Relaxed structures from a DFT study of Rh on Mg's site in MgZnSe2 (P-4m2)

They can include metastable forms and reference structures, such as a clean host or a free molecule. Learned potentials proposed many of the starting structures, and made any amorphous part.

A periodic cell (Mg11RhSe24Zn12, charge +1, atomic moments summing to 1.6 μB), relaxed in r2SCAN+rVV10 with forces of up to 0.18 eV/Å left:
48
Lattice="-4.0806 -8.1612 -5.8158 4.0806 -8.1612 5.8158 -8.1612 4.0806 5.8158" pbc="T T T"
Zn -2.039 -6.156 -2.904
Zn -6.212 -6.127 -2.846
Se -2.084 -4.079 -1.555
Se -2.042 -12.206 -1.519
Se -6.118 -8.166 -1.51
Se -2.042 -8.148 -1.479
Se -6.17 -4.08 -1.512
Rh -0.005 -16.308 0
Mg -4.088 -12.218 0.001
Mg -4.094 -8.187 0.048
Mg -8.211 -4.11 0.028
Mg -4.113 -4.099 0.005
Se -0.091 -14.377 1.53
Se -8.138 -6.147 1.531
Se -4.072 -6.13 1.537
Se 0.015 -6.068 1.512
Se -8.185 -2.051 1.513
Se -4.07 -2.037 1.5
Se 0.092 -1.928 1.494
Se -4.103 -10.229 1.588
Se 0.008 -10.208 1.555
Zn -6.174 -10.211 2.923
Zn -2.039 -10.197 2.93
Zn -6.104 -6.147 2.918
Zn -2.025 -6.11 2.89
Zn -6.127 -2.08 2.884
Zn -2.041 -1.986 2.877
Zn -10.113 -6.078 2.955
Se -1.998 -4.041 4.23
Se -6.23 -12.348 4.298
Se -6.115 -8.193 4.308
Se -1.978 -8.143 4.28
Se 2.139 -8.081 4.277
Se -6.12 -4.1 4.278
Se -6.124 -0.04 4.265
Mg -8.158 -8.175 5.814
Mg -4.041 -8.183 5.788
Mg 0.048 -8.143 5.827
Mg -8.136 -4.069 5.833
Mg -4.051 -4.069 5.756
Mg -8.173 0.034 5.754
Mg -4.094 -0.008 5.805
Se -4.083 -6.12 7.284
Se -0.021 -6.101 7.338
Se -4.076 -2.051 7.317
Zn -2.073 -6.219 8.66
Zn -6.078 -6.125 8.696
Zn -6.102 -1.944 8.671

A periodic cell (Mg11RhSe24Zn12, charge +3), relaxed in r2SCAN+rVV10 with forces of up to 0.23 eV/Å left:
48
Lattice="-4.0806 -8.1612 -5.8158 4.0806 -8.1612 5.8158 -8.1612 4.0806 5.8158" pbc="T T T"
Zn -6.247 -6.173 -2.852
Se -6.148 -4.119 -1.561
Se -2.096 -4.147 -1.558
Se -2.075 -12.192 -1.53
Se -6.091 -8.185 -1.535
Se -2.045 -8.172 -1.498
Mg -4.116 -12.198 0.013
Mg -4.126 -4.144 0.001
Rh -0.001 -0.012 0.01
Mg -4.085 -8.195 0.052
Mg -8.12 -4.106 0.062
Se -0.018 -14.418 1.42
Se -0.005 -1.917 1.428
Se -8.121 -6.159 1.518
Se -4.063 -6.149 1.539
Se -4.104 -2.075 1.483
Se -8.144 -2.033 1.496
Se -4.087 -10.227 1.61
Se 0.015 -10.213 1.58
Se 0.04 -6.114 1.564
Zn -6.142 -10.049 2.891
Zn -10.067 -6.067 2.935
Zn -6.08 -6.097 2.92
Zn -2.034 -6.121 2.898
Zn -10.093 -2.116 2.92
Zn -6.12 -2.077 2.9
Zn -2.176 -2.019 2.927
Zn -2.03 -10.196 2.952
Se -2.004 -4.057 4.232
Se -6.074 -8.123 4.33
Se -1.942 -8.145 4.28
Se -6.119 -4.078 4.291
Se -6.104 -0.043 4.3
Se -6.283 -12.247 4.391
Se 2.194 -8.15 4.384
Mg -8.152 -8.096 5.747
Mg -8.178 -0.076 5.729
Mg -3.993 -8.15 5.799
Mg -8.131 -4.087 5.829
Mg -4.054 -4.066 5.759
Mg -4.058 -0.023 5.806
Mg -0.01 -8.141 5.912
Se -4.069 -6.095 7.328
Se -4.047 -2.061 7.347
Se -0.056 -6.07 7.373
Zn -6.07 -6.256 8.661
Zn -2.101 -6.25 8.713
Zn -6.059 -1.901 8.659

A periodic cell (Mg11RhSe24Zn12, charge -1, atomic moments summing to 1.7 μB), relaxed in r2SCAN+rVV10 with forces of up to 0.16 eV/Å left:
48
Lattice="-4.0806 -8.1612 -5.8158 4.0806 -8.1612 5.8158 -8.1612 4.0806 5.8158" pbc="T T T"
Zn -2.087 -10.201 -2.913
Zn -6.06 -6.112 -2.887
Zn -2.001 -6.106 -2.822
Se -2.037 -12.283 -1.557
Se -6.118 -8.162 -1.5
Se -2.025 -8.179 -1.482
Se -6.163 -4.073 -1.484
Se -2.044 -4.036 -1.5
Mg -4.052 -12.265 -0.001
Mg -4.079 -8.179 0.023
Mg -8.169 -8.146 0.001
Mg -8.257 -4.078 0.008
Mg -4.096 -4.066 0.009
Mg 0.004 -3.963 0.005
Se -0.04 -10.267 1.458
Se -4.082 -10.23 1.542
Se -8.167 -6.118 1.543
Se -4.078 -6.121 1.532
Se -0.019 -6.079 1.464
Se -8.152 -2.041 1.546
Se -4.056 -2.028 1.538
Se 0.024 -1.906 1.478
Se 0.084 -14.288 1.629
Zn -6.139 -10.279 2.929
Zn -2.022 -10.224 2.909
Zn -6.123 -6.132 2.914
Zn -2.017 -6.125 2.897
Zn -6.102 -2.027 2.907
Zn -1.963 -2.016 2.878
Se 1.983 -8.23 4.127
Se -6.107 -8.19 4.275
Se -2 -8.168 4.276
Se -6.107 -4.082 4.289
Se -2.006 -4.075 4.27
Se -6.121 0.016 4.282
Se -6.25 -12.246 4.363
Mg -8.158 -8.282 5.799
Mg -4.053 -8.192 5.79
Mg 0.079 -8.162 5.796
Rh 3.855 -8.003 5.792
Mg -8.143 -4.093 5.83
Mg -4.05 -4.086 5.794
Se -4.052 -6.144 7.294
Se -4.077 -2.043 7.31
Se 0.035 -6.129 7.358
Zn -6.139 -6.169 8.619
Zn -2.034 -6.061 8.745
Zn -6.144 -2.079 8.672

A periodic cell (Mg11RhSe24Zn12, charge -3), relaxed in r2SCAN+rVV10 with forces of up to 0.25 eV/Å left:
48
Lattice="-4.0806 -8.1612 -5.8158 4.0806 -8.1612 5.8158 -8.1612 4.0806 5.8158" pbc="T T T"
Se -4.119 -6.146 -3.891
Zn -2.069 -10.264 -2.859
Zn -6.192 -5.98 -2.71
Zn -2.045 -6.018 -2.722
Se -1.927 -12.33 -1.511
Se -1.938 -8.184 -1.453
Se -6.157 -8.174 -1.448
Se -2.041 -3.957 -1.373
Se -6.382 -3.981 -1.314
Mg -3.974 -12.3 -0.014
Mg -8.209 -8.076 0.018
Mg -4.042 -8.135 -0.045
Mg -4.205 -4.012 -0.028
Mg 0.059 -8.312 0.105
Mg 0.012 -3.942 0.128
Mg -9.199 -3.892 0.412
Se -3.957 -10.202 1.421
Se 0.064 -10.435 1.471
Se -4.055 -6.082 1.491
Se 0.015 -6.142 1.488
Se -8.197 -6.032 1.528
Se 0.1 -1.815 1.488
Se -4.051 -2.007 1.571
Se -8.168 -1.927 1.655
Zn -6.053 -10.231 2.72
Zn -6.126 -6.073 2.848
Zn -1.917 -10.336 2.897
Zn 1.993 -10.1 2.943
Zn 2.03 -6.231 2.945
Zn -2.006 -6.148 2.898
Zn -1.897 -1.995 2.856
Zn -6.095 -1.995 2.955
Se -6.179 -12.252 3.968
Se -6.021 -8.173 4.121
Se -1.953 -8.201 4.26
Se -6.088 -4.076 4.299
Se -1.96 -4.091 4.272
Se -6.16 0.058 4.312
Se 2.265 -8.149 4.38
Mg -7.945 -9.178 5.482
Mg -4.053 -8.221 5.735
Mg 0.157 -8.172 5.756
Mg -4.014 -4.084 5.794
Rh -7.688 -11.761 5.859
Se -4.14 -6.17 7.23
Se 0.042 -6.168 7.324
Se -4.123 -2.009 7.255
Zn -2.083 -6.147 8.593

A periodic cell (Mg11RhSe24Zn12, charge -2, atomic moments summing to 0.9 μB), relaxed in r2SCAN+rVV10 with forces of up to 0.20 eV/Å left:
48
Lattice="-4.0806 -8.1612 -5.8158 4.0806 -8.1612 5.8158 -8.1612 4.0806 5.8158" pbc="T T T"
Zn -2.154 -10.189 -2.991
Zn -2.099 -6.134 -2.917
Zn -6.089 -6.045 -2.849
Se -2.048 -12.289 -1.631
Se -2.085 -4.063 -1.565
Se -2.046 -8.185 -1.521
Se -6.112 -8.141 -1.488
Se -6.146 -4.022 -1.433
Mg -4.004 -12.26 0.014
Mg -4.073 -8.164 0.029
Mg -8.173 -8.129 -0.018
Mg -8.299 -4.07 -0.043
Mg -4.073 -4.046 0.043
Mg -0.054 -3.929 -0.027
Se -0.059 -10.325 1.373
Se -0.036 -6.06 1.403
Se -0.079 -1.869 1.444
Se -8.175 -6.102 1.525
Se -8.18 -2.046 1.53
Se -0.043 -14.35 1.575
Se -4.015 -10.209 1.553
Se -4.037 -6.121 1.562
Se -4.061 -2.031 1.592
Zn -6.079 -10.31 2.938
Zn -6.119 -6.141 2.901
Zn -6.139 -2.015 2.905
Zn -1.978 -2.05 2.932
Zn -1.954 -10.15 2.961
Zn -1.957 -6.204 2.962
Se 1.935 -8.263 3.871
Se -6.065 -8.196 4.271
Se -6.11 -4.084 4.289
Se -1.977 -4.111 4.308
Se -6.147 0.033 4.289
Se -6.35 -12.22 4.399
Se -1.79 -8.174 4.383
Mg -8.174 -8.363 5.732
Mg -3.938 -8.223 5.723
Rh 3.476 -8.009 5.799
Mg -8.164 -4.106 5.809
Mg -4.044 -4.101 5.796
Mg 0.801 -8.111 6.103
Se -4.013 -6.188 7.242
Se -4.012 -2.028 7.27
Se 0.012 -6.063 7.428
Zn -6.131 -6.244 8.491
Zn -6.112 -2.068 8.572
Zn -2.058 -6.002 8.783

A periodic cell (Mg11RhSe24Zn12, atomic moments summing to 2.5 μB), relaxed in r2SCAN+rVV10 with forces of up to 0.17 eV/Å left:
48
Lattice="-4.0806 -8.1612 -5.8158 4.0806 -8.1612 5.8158 -8.1612 4.0806 5.8158" pbc="T T T"
Zn -6.117 -6.125 -2.908
Se -2.046 -12.233 -1.538
Se -6.123 -8.162 -1.525
Se -2.042 -8.159 -1.521
Se -6.135 -4.084 -1.53
Se -2.061 -4.088 -1.537
Mg -4.085 -8.169 0.004
Mg -8.177 -4.087 0.005
Mg -4.095 -4.086 -0.002
Rh -0.006 0 0.001
Se -0.003 -14.295 1.509
Se -4.079 -10.208 1.533
Se 0.001 -10.207 1.525
Se -8.158 -6.128 1.522
Se -4.075 -6.125 1.524
Se 0.008 -6.114 1.523
Se -8.161 -2.041 1.518
Se -4.086 -2.045 1.521
Se -0.002 -2.023 1.51
Zn -6.122 -10.199 2.912
Zn -2.035 -10.206 2.907
Zn -10.198 -6.105 2.901
Zn -6.116 -6.125 2.903
Zn -2.032 -6.123 2.901
Zn -10.202 -2.05 2.897
Zn -6.125 -2.046 2.902
Zn -2.044 -2.028 2.897
Se -6.149 -12.24 4.299
Se -6.109 -8.159 4.29
Se -2.012 -8.162 4.284
Se 2.058 -8.163 4.292
Se -6.121 -4.085 4.285
Se -2.03 -4.075 4.274
Se -6.124 -0.004 4.281
Mg -8.159 -8.162 5.795
Mg -4.06 -8.165 5.805
Mg 0.017 -8.155 5.834
Mg -8.159 -4.08 5.815
Mg -4.073 -4.079 5.802
Mg 0.002 -4.079 5.812
Mg -8.171 0.005 5.794
Mg -4.087 -0.004 5.81
Se -4.081 -6.122 7.328
Se -4.074 -2.043 7.336
Se -0.004 -6.109 7.352
Zn -6.115 -6.126 8.717
Zn -2.054 -6.119 8.724
Zn -6.11 -2.038 8.72

A periodic cell (Mg11RhSe24Zn12, charge +2, atomic moments summing to 0.8 μB), relaxed in r2SCAN+rVV10 with forces of up to 0.18 eV/Å left:
48
Lattice="-4.0806 -8.1612 -5.8158 4.0806 -8.1612 5.8158 -8.1612 4.0806 5.8158" pbc="T T T"
Zn -6.205 -6.167 -2.84
Se -2.053 -12.226 -1.526
Se -6.118 -8.176 -1.493
Se -2.039 -8.17 -1.459
Se -6.182 -4.11 -1.529
Se -2.095 -4.112 -1.535
Mg -4.096 -12.217 0.007
Mg -8.225 -4.1 0.026
Mg -4.138 -4.12 0.011
Mg -4.093 -8.188 0.062
Se -0.003 -14.443 1.525
Se -8.166 -6.136 1.525
Se -4.074 -6.137 1.548
Se 0.033 -6.085 1.536
Se -4.09 -2.051 1.499
Se -8.173 -2.041 1.499
Se -0.001 -1.881 1.508
Se -4.083 -10.233 1.593
Se 0.008 -10.244 1.554
Zn -2.026 -10.21 2.945
Zn -6.166 -10.111 2.861
Zn -6.114 -6.118 2.911
Zn -2.025 -6.119 2.892
Zn -6.133 -2.067 2.885
Zn -2.133 -2.005 2.938
Zn -10.115 -6.072 2.966
Zn -10.114 -2.098 2.964
Se -2 -4.061 4.239
Se -6.308 -12.26 4.279
Se -6.098 -8.161 4.301
Se -1.927 -8.152 4.273
Se 2.216 -8.175 4.274
Se -6.131 -4.082 4.273
Se -6.141 -0.018 4.272
Mg -4.064 -4.073 5.741
Mg -8.145 -8.188 5.785
Mg -4.006 -8.184 5.761
Rh 4.076 -8.16 5.812
Mg -8.124 -4.089 5.845
Mg -8.184 0.021 5.766
Mg -4.109 0.009 5.799
Mg 0.069 -8.152 5.854
Se -4.078 -6.126 7.266
Se -4.073 -2.046 7.295
Se -0.014 -6.097 7.352
Zn -6.07 -6.236 8.644
Zn -2.095 -6.228 8.65
Zn -6.069 -1.947 8.658

A periodic cell (Mg11RhSe24Zn12, charge +3), relaxed in r2SCAN+rVV10 with forces of up to 0.12 eV/Å left:
48
Lattice="-4.0806 -8.1612 -5.8158 4.0806 -8.1612 5.8158 -8.1612 4.0806 5.8158" pbc="T T T"
Zn -6.234 -6.164 -2.857
Se -6.151 -4.103 -1.563
Se -2.098 -4.136 -1.573
Se -2.082 -12.183 -1.525
Se -6.097 -8.17 -1.531
Se -2.053 -8.164 -1.506
Mg -4.121 -12.162 0.019
Mg -8.141 -8.146 0.004
Mg -4.119 -4.107 -0.007
Rh -0.012 -0.013 0.007
Mg -4.087 -8.158 0.051
Mg -8.114 -4.072 0.071
Se -0.012 -14.437 1.416
Se -0.012 -1.896 1.419
Se -8.116 -6.121 1.533
Se -4.069 -6.109 1.537
Se -8.128 -1.998 1.502
Se -4.102 -2.041 1.483
Se -4.094 -10.189 1.615
Se 0.011 -10.203 1.578
Se 0.032 -6.091 1.555
Zn -6.143 -9.969 2.893
Zn -10.071 -6.066 2.938
Zn -2.04 -6.094 2.894
Zn -6.074 -6.047 2.937
Zn -10.081 -2.111 2.913
Zn -6.104 -2.022 2.918
Zn -2.165 -2.001 2.917
Zn -2.032 -10.17 2.956
Se -2.008 -4.033 4.236
Se -1.947 -8.116 4.284
Se -6.115 -4.028 4.306
Se -6.098 0.015 4.303
Se -6.291 -12.194 4.409
Se -6.078 -8.069 4.355
Se 2.197 -8.144 4.39
Mg -8.185 -0.049 5.717
Mg -8.163 -8.11 5.764
Mg -3.993 -8.107 5.816
Mg -8.14 -4.076 5.828
Mg -4.051 -4.023 5.776
Mg -0.007 -8.103 5.915
Se -4.062 -6.053 7.341
Se -0.052 -6.035 7.38
Se -4.054 -2.019 7.366
Zn -6.071 -6.227 8.666
Zn -2.091 -6.178 8.727
Zn -6.078 -1.894 8.668

A periodic cell (Mg11RhSe24Zn12, charge -2, atomic moments summing to 0.9 μB), relaxed in r2SCAN+rVV10 with forces of up to 0.17 eV/Å left:
48
Lattice="-4.0806 -8.1612 -5.8158 4.0806 -8.1612 5.8158 -8.1612 4.0806 5.8158" pbc="T T T"
Zn -2.156 -6.129 -2.905
Zn -6.116 -6.008 -2.866
Se -1.99 -12.286 -1.461
Se -6.137 -8.08 -1.526
Se -2.007 -8.149 -1.456
Se -6.209 -4.005 -1.453
Se -2.091 -4.046 -1.518
Mg -4.103 -8.2 -0.004
Mg -8.337 -4.101 0.002
Mg -4.12 -4.064 0.034
Mg -0.031 -3.989 0.015
Mg 0.03 -12.386 0.059
Mg 0.027 -8.175 0.06
Rh -0.488 -0.28 0.194
Se -0.07 -14.446 1.525
Se -0.033 -10.264 1.524
Se -4.108 -10.235 1.544
Se -8.074 -6.138 1.544
Se -4.032 -6.145 1.527
Se -0.025 -6.088 1.487
Se -4.164 -2.028 1.534
Se -8.231 -2.066 1.561
Se 0.243 -2.152 1.685
Zn -1.925 -1.023 2.066
Zn -2.065 -10.168 2.926
Zn 2.011 -10.135 2.932
Zn -6.046 -6.142 2.922
Zn -6.172 -2.054 2.928
Zn -6.149 -10.317 2.984
Zn -10.037 -6.136 3.027
Zn -2.006 -6.049 2.999
Se 1.941 -8.057 4.184
Se -2.031 -4.007 4.243
Se -6.105 -8.195 4.309
Se -2.031 -8.141 4.313
Se -6.11 -4.104 4.322
Se -6.16 -0.004 4.285
Se -6.382 -12.266 4.432
Mg -4.067 -8.188 5.843
Mg 0.069 -8.136 5.847
Mg -3.993 -4.109 5.78
Mg -0.054 -4.107 5.772
Mg -4.102 -0.003 5.788
Se -4.113 -6.132 7.346
Se -4.06 -2.042 7.304
Se -0.036 -6.084 7.396
Zn -6.124 -1.981 8.644
Zn -2.084 -6.037 8.784

A periodic cell (Mg11RhSe24Zn12, charge -3), relaxed in r2SCAN+rVV10 with forces of up to 0.24 eV/Å left:
48
Lattice="-4.0806 -8.1612 -5.8158 4.0806 -8.1612 5.8158 -8.1612 4.0806 5.8158" pbc="T T T"
Zn -2.202 -6.14 -2.924
Zn -6.084 -6.015 -2.917
Se -2.181 -4.077 -1.567
Se -6.179 -8.071 -1.536
Se -6.23 -4.013 -1.479
Se -1.933 -12.277 -1.412
Se -1.98 -8.085 -1.384
Mg -0.164 -3.272 -0.205
Mg -4.135 -8.207 -0.023
Mg -8.341 -4.121 -0.003
Mg -4.155 -4.073 0.04
Mg 0.066 -12.405 0.124
Mg 0.039 -8.048 0.143
Rh -0.466 -0.587 0.13
Se 0.006 -5.892 1.425
Se -0.061 -14.523 1.481
Se -4.14 -10.242 1.548
Se -0.055 -10.227 1.487
Se -4.027 -6.158 1.533
Se -8.256 -2.08 1.546
Se -8.048 -6.137 1.559
Se -4.235 -2.055 1.564
Se 0.265 -2.164 1.96
Zn -1.94 -1.078 2.035
Zn -2.071 -10.165 2.908
Zn 1.983 -10.163 2.914
Zn -6.023 -6.158 2.946
Zn 1.987 -6.057 2.858
Zn -1.921 -6.045 2.937
Zn -6.185 -10.375 3.015
Zn -6.233 -2.062 2.961
Zn -9.947 -6.073 3.118
Se 2.025 -8.115 4.159
Se -6.086 -8.227 4.322
Se -1.973 -8.143 4.292
Se -2.054 -4.049 4.277
Se -6.209 0.005 4.309
Se -6.393 -12.368 4.441
Se -6.125 -4.118 4.355
Mg -0.034 -4.104 5.749
Mg -4.016 -8.209 5.816
Mg 0.162 -8.211 5.824
Mg -4.006 -4.13 5.813
Mg -4.136 -0.004 5.799
Se -4.102 -6.177 7.337
Se -0.001 -6.116 7.332
Se -4.07 -2.048 7.317
Zn -2.028 -6.094 8.738

A periodic cell (Mg23RhSe48Zn24, charge +1, atomic moments summing to 1.6 μB), relaxed in r2SCAN+rVV10:
96
Lattice="0 8.1612 11.6317 8.1612 -12.2419 0 8.1612 12.2419 0" pbc="T T T"
Mg 8.158 -4.1 0.003
Mg 4.036 -0.017 0.01
Mg 12.274 0.032 0.003
Rh 16.313 0.007 0.003
Mg 4.074 4.087 -0.001
Mg 8.153 4.13 0.002
Se 8.06 -10.341 1.525
Se 8.154 -6.175 1.511
Se 4.105 -2.045 1.524
Se 8.178 -2.042 1.51
Se 12.275 -2.019 1.499
Se 4.045 2.033 1.507
Se 8.144 2.072 1.512
Se 12.21 2.059 1.521
Se 4.078 6.131 1.513
Se 12.237 6.131 1.523
Se 8.162 6.207 1.508
Se 8.249 10.353 1.521
Zn 6.116 -6.114 2.891
Zn 10.199 -6.117 2.883
Zn 6.152 -2.026 2.906
Zn 10.218 -2.02 2.883
Zn 2.031 1.993 2.897
Zn 6.105 2.055 2.888
Zn 10.171 2.063 2.911
Zn 6.12 6.145 2.885
Zn 10.198 6.138 2.893
Zn 6.123 10.269 2.892
Zn 14.175 2.026 2.959
Zn 10.293 10.229 2.952
Se 2.006 4.056 4.239
Se 6.145 8.208 4.246
Se 6.121 -4.076 4.273
Se 10.218 -4.072 4.256
Se 2.037 0.004 4.325
Se 6.115 0.016 4.277
Se 10.209 0.011 4.278
Se 14.259 0.002 4.334
Se 6.11 4.104 4.266
Se 10.197 4.108 4.291
Se 14.27 4.084 4.28
Se 10.194 8.179 4.282
Mg 8.172 -4.066 5.777
Mg 4.101 0.015 5.832
Mg 8.163 0.031 5.792
Mg 4.062 4.081 5.784
Mg 8.147 4.096 5.812
Mg 12.231 4.096 5.834
Mg 16.311 4.063 5.797
Mg 4.093 8.181 5.788
Mg 8.156 8.176 5.82
Mg 12.248 8.175 5.807
Mg 8.149 12.239 5.85
Mg 12.204 -0.012 5.859
Se 8.167 -6.113 7.305
Se 8.157 -2.028 7.312
Se 4.079 2.061 7.34
Se 8.162 2.05 7.34
Se 4.084 6.133 7.319
Se 8.161 6.136 7.346
Se 8.158 14.294 7.348
Se 12.236 2.049 7.359
Se 12.263 6.156 7.371
Se 4.046 10.173 7.387
Se 8.147 10.199 7.366
Se 12.234 10.204 7.351
Zn 6.131 -1.95 8.678
Zn 10.146 -2.044 8.736
Zn 10.192 2.034 8.734
Zn 6.123 2.07 8.714
Zn 2.037 6.053 8.665
Zn 6.12 6.13 8.724
Zn 10.197 6.125 8.738
Zn 14.326 6.143 8.71
Zn 10.192 10.201 8.742
Zn 6.12 14.301 8.73
Zn 10.203 14.27 8.717
Zn 6.107 10.207 8.752
Se 6.103 0.026 10.103
Se 10.184 -0.026 10.12
Se 2.055 4.077 10.097
Se 6.124 4.094 10.104
Se 10.197 4.076 10.108
Se 14.288 4.128 10.105
Se 1.924 8.083 10.124
Se 6.083 8.163 10.12
Se 10.225 8.163 10.12
Se 14.388 8.257 10.118
Se 10.192 12.247 10.107
Se 6.112 12.264 10.111
Mg 8.133 -0.056 11.614
Mg 4.091 4.079 11.626
Mg 12.237 4.09 11.622
Mg 8.154 8.175 11.628
Mg 12.225 12.26 11.629
Mg 8.178 16.401 11.596

A periodic cell (Mg23RhSe48Zn24, charge -1, atomic moments summing to 1.7 μB), relaxed in r2SCAN+rVV10:
96
Lattice="0 8.1612 11.6317 8.1612 -12.2419 0 8.1612 12.2419 0" pbc="T T T"
Mg 8.171 -8.256 0.019
Mg 4.067 -4.07 0.003
Mg 8.164 -4.1 0.004
Mg 3.966 0.005 0
Mg 4.062 4.07 0.001
Se 8.164 -6.152 1.508
Se 4.069 -2.035 1.531
Se 8.164 -2.042 1.514
Se 12.264 -2.038 1.522
Se 4.092 2.043 1.537
Se 8.174 2.047 1.51
Se 12.29 2.024 1.521
Se 4.084 6.123 1.51
Se 12.244 6.113 1.512
Se 8.157 6.17 1.488
Se 8.164 10.354 1.452
Se 8.261 -10.212 1.612
Zn 6.128 -6.129 2.895
Zn 10.202 -6.119 2.893
Zn 6.114 -2.035 2.89
Zn 10.22 -2.036 2.882
Zn 6.131 2.046 2.895
Zn 10.232 2.031 2.872
Zn 14.363 2.029 2.904
Zn 6.131 6.134 2.888
Zn 10.19 6.132 2.883
Zn 6.195 10.219 2.869
Zn 10.134 10.227 2.869
Zn 2.079 2.064 2.975
Se 6.119 -4.081 4.274
Se 10.204 -4.073 4.272
Se 2.053 -0.004 4.317
Se 6.133 0.006 4.283
Se 10.21 0.001 4.275
Se 14.282 -0.007 4.308
Se 2.079 4.125 4.33
Se 6.129 4.092 4.285
Se 10.186 4.074 4.255
Se 14.287 4.081 4.292
Se 6.125 8.167 4.276
Se 10.182 8.167 4.266
Mg 8.161 -4.086 5.803
Mg 4.089 0 5.82
Mg 8.173 -0.004 5.809
Mg 12.242 -0.023 5.821
Mg 12.223 4.048 5.779
Mg 0.012 4.076 5.813
Mg 8.166 4.087 5.815
Mg 4.085 8.161 5.804
Mg 8.156 8.155 5.813
Mg 12.224 8.155 5.79
Mg 8.164 12.23 5.824
Mg 4.109 4.109 5.851
Se 8.168 -6.128 7.317
Se 8.168 -2.043 7.319
Se 8.166 2.042 7.338
Se 12.239 2.026 7.338
Se 12.182 6.087 7.28
Se 12.224 10.194 7.323
Se 8.166 14.274 7.348
Se 4.096 2.043 7.351
Se 4.074 6.148 7.369
Se 8.146 6.121 7.356
Se 4.065 10.184 7.353
Se 8.147 10.187 7.358
Zn 14.249 6.079 8.632
Zn 6.12 -2.105 8.701
Zn 6.132 2.016 8.744
Zn 10.203 2.024 8.733
Zn 6.107 6.129 8.748
Zn 10.197 6.121 8.731
Zn 6.101 10.182 8.738
Zn 10.199 10.187 8.728
Zn 6.122 14.275 8.73
Zn 10.207 14.291 8.737
Zn 10.183 -2.117 8.762
Zn 2.014 6.196 8.772
Se 14.229 8.072 9.975
Se 6.139 -0.044 10.095
Se 10.196 -0.019 10.097
Se 2.037 4.094 10.1
Se 6.121 4.07 10.115
Se 10.204 4.074 10.108
Se 14.282 4.078 10.083
Se 6.071 8.158 10.142
Se 10.201 8.154 10.122
Se 6.113 12.232 10.111
Se 10.21 12.236 10.108
Se 1.887 8.166 10.191
Mg 12.257 4.092 11.622
Mg 12.304 8.149 11.604
Mg 8.142 8.162 11.622
Rh 16.09 8.345 11.608
Mg 12.263 12.223 11.625
Mg 8.162 12.265 11.627
Mg 8.154 16.441 11.63

A periodic cell (Mg23RhSe48Zn24, charge -2, atomic moments summing to 0.9 μB), relaxed in r2SCAN+rVV10:
96
Lattice="0 8.1612 11.6317 8.1612 -12.2419 0 8.1612 12.2419 0" pbc="T T T"
Mg 8.167 -8.273 0.012
Mg 8.177 -4.092 0.007
Mg 12.27 -4.058 0.016
Mg 4.065 -4.048 0.007
Mg 12.337 0.025 0.01
Mg 4.076 4.083 0.003
Mg 8.195 8.237 0.023
Rh 15.859 -0.295 0.213
Se 8.099 -10.342 1.461
Se 8.168 -6.158 1.501
Se 4.171 -2.015 1.534
Se 8.195 -2.034 1.518
Se 12.196 -2.028 1.514
Se 4.055 2.038 1.519
Se 8.149 2.048 1.511
Se 12.25 2.085 1.544
Se 4.103 6.122 1.525
Se 8.161 6.129 1.513
Se 12.25 6.141 1.518
Se 8.407 10.075 1.68
Zn 14.419 -1.037 2.072
Zn 1.94 2.033 2.838
Zn 6.136 -6.079 2.894
Zn 10.213 -6.113 2.892
Zn 6.177 -2.012 2.91
Zn 10.221 -2.032 2.927
Zn 6.096 2.064 2.889
Zn 10.201 2.068 2.886
Zn 14.334 2.153 2.928
Zn 10.192 6.146 2.895
Zn 6.14 6.208 2.977
Zn 10.362 10.19 3.006
Se 6.133 8.241 4.224
Se 6.15 -4.052 4.298
Se 10.226 -4.084 4.295
Se 2.071 0.04 4.308
Se 6.144 0.03 4.292
Se 10.212 0.032 4.284
Se 14.276 0.098 4.281
Se 2.027 4.08 4.274
Se 6.107 4.087 4.29
Se 10.185 4.096 4.293
Se 14.272 4.174 4.329
Se 10.26 8.117 4.359
Mg 8.196 -4.074 5.827
Mg 8.187 0.037 5.816
Mg 12.26 -0.019 5.807
Mg 4.095 0.056 5.815
Mg 0.009 4.106 5.832
Mg 4.066 4.127 5.815
Mg 8.139 4.124 5.822
Mg 12.219 4.099 5.833
Mg 4.181 8.149 5.768
Mg 8.101 8.16 5.75
Mg 8.159 12.234 5.778
Mg 12.285 8.151 5.857
Se 8.199 -2.006 7.311
Se 12.25 2.039 7.344
Se 4.104 2.083 7.348
Se 8.174 2.077 7.347
Se 4.062 10.181 7.343
Se 8.153 10.2 7.322
Se 12.22 10.245 7.303
Se 8.167 14.28 7.334
Se 8.174 -6.106 7.353
Se 4.055 6.149 7.363
Se 12.242 6.118 7.381
Se 8.154 6.151 7.361
Zn 6.131 -1.981 8.652
Zn 10.213 2.036 8.743
Zn 6.138 2.078 8.746
Zn 6.099 6.162 8.724
Zn 6.11 10.204 8.703
Zn 10.19 10.2 8.71
Zn 6.133 14.325 8.741
Zn 10.21 14.311 8.723
Zn 10.198 -2.155 8.801
Zn 2.03 6.232 8.803
Zn 10.191 6.162 8.751
Zn 14.304 6.223 8.765
Se 14.241 8.296 10.026
Se 6.136 0.034 10.093
Se 10.204 -0.014 10.1
Se 2.052 4.096 10.09
Se 6.128 4.117 10.125
Se 10.218 4.089 10.112
Se 14.308 4.129 10.115
Se 6.058 8.189 10.13
Se 10.21 8.198 10.133
Se 6.121 12.256 10.098
Se 10.21 12.254 10.093
Se 1.796 8.156 10.247
Mg 3.926 8.163 11.6
Mg 8.138 8.168 11.613
Mg 8.165 12.263 11.625
Mg 12.257 12.251 11.621
